[LAK on r2SCAN geometries] 7.6×10²⁰ cm⁻³ N-doped SiC (polytype 3C, F-43m, C-site dopant fraction 1.56%), neutral dopants arranged periodically, fixed undoped r2SCAN cell, without spin-orbit interaction (remark: not checked against measurements): EF − EC (undoped host with the same number of electrons in jellium) = 0.411 eV
[HSE06 on r2SCAN geometries] Zr-doped ZnO (P63mc, 2.78% of Zn sites substituted, 1.2×10²¹ cm⁻³), neutral dopants arranged periodically, fixed undoped r2SCAN cell, without spin-orbit interaction (remark: not checked against measurements): EF − EC (undoped host with the same number of electrons in jellium) = 1.751 eV
[r2SCAN] ZnO (P63mc) with Nb on 6.25% of the Zn sites (2.6×10²¹ cm⁻³), periodic array of neutral dopants, at the undoped r2SCAN lattice, no spin-orbit coupling (remark: not checked against measurements; the Fermi level is uncertain): EF − EC = 1.697 eV
[TASK on r2SCAN geometries] S-doped InAs (F-43m, 5.6×10²⁰ cm⁻³, 3.12% of As sites substituted), regular array of uncharged dopant atoms, r2SCAN+rVV10-optimized cell of the undoped host, spin-orbit effects omitted (remark: not checked against measurements): EF − EC (rigid-band approximation, undoped host at the same electron concentration) = 1.256 eV, DOS(EF) of the pristine host under equivalent rigid-band electron doping = 3.1e+21 per eV per cm³
[HSE06 on r2SCAN geometries] Nb-doped InGaZnO4 (R3m, 25% of Zn sites substituted, 3.1×10²¹ cm⁻³), crystalline, separate Ga and Zn layers, periodic dopants (q = 0), undoped r2SCAN cell, w/o SOC (remark: not checked against measurements): EF − EC (undoped host with the same number of electrons in jellium) = 2.116 eV
[TASK on r2SCAN geometries] InGaZnO4 (R3m) with Zr on 11.1% of the Ga sites (1.4×10²¹ cm⁻³), crystal with Ga and Zn in separate layers, periodic array of neutral dopants, at the undoped r2SCAN lattice, no spin-orbit coupling (remark: not checked against measurements): EF − EC = 1.210 eV
[LAK on r2SCAN geometries] Si-doped InP (F-43m, 7.3×10²⁰ cm⁻³, 3.7% of In sites substituted), regular array of uncharged dopant atoms, r2SCAN+rVV10-optimized cell of the undoped host, spin-orbit effects omitted (remark: not checked against measurements; the sampled k-points may miss some valleys): EF − EC (undoped host with the same number of electrons in jellium) = 0.838 eV
[r2SCAN] 1.5×10²¹ cm⁻³ Sb-doped Si3Ge (P-4m2 host, Si-site dopant fraction 4.17%), ordered alloy, periodic array of neutral dopants, site beside 2 Si and 2 Ge, at the undoped r2SCAN lattice, site symmetry mm2, no spin-orbit coupling (remark: not checked against measurements; another form is close in energy, and other methods may prefer it): EF − EC (rigid-band approximation, undoped host at the same electron concentration) = 0.539 eV, DOS(EF) of the pristine host under equivalent rigid-band electron doping = 7e+21 per eV per cm³
[r2SCAN] SnO2 (P42/mnm) with Cl on 1.04% of the O sites (5.7×10²⁰ cm⁻³), periodic array of neutral dopants, at the undoped r2SCAN lattice, site symmetry mm2, no spin-orbit coupling (remark: not checked against measurements; another form is close in energy, and other methods may prefer it): EF − EC = 0.891 eV
[LAK on r2SCAN geometries] C2/m β-Ga2O3 with 2.5% Hf substitution on the Ga sublattice (9.5×10²⁰ dopants/cm³), charge-neutral periodic doping, site bonded to 6 oxygen atoms, cell fixed to the undoped r2SCAN lattice, no spin-orbit interaction (remark: not checked against measurements): EF − EC (rigid-band approximation, undoped host at the same electron concentration) = 1.024 eV, DOS(EF) of the pristine host under equivalent rigid-band electron doping = 1.7e+21 per eV per cm³
[r2SCAN] Ge (Fd-3m) with Bi on 1.85% of the Ge sites (8.1×10²⁰ cm⁻³), periodic array of neutral dopants, at the undoped r2SCAN lattice, no spin-orbit coupling, conduction band edge taken at L (remark: not checked against measurements; the sampled k-points may miss some valleys): EF − EC = 0.433 eV
[r2SCAN] SiGe (F-43m) with Sb on 0.926% of the Si sites (2.2×10²⁰ cm⁻³), ordered alloy, periodic array of neutral dopants, at the undoped r2SCAN lattice, no spin-orbit coupling (remark: not checked against measurements): EF − EC = 0.105 eV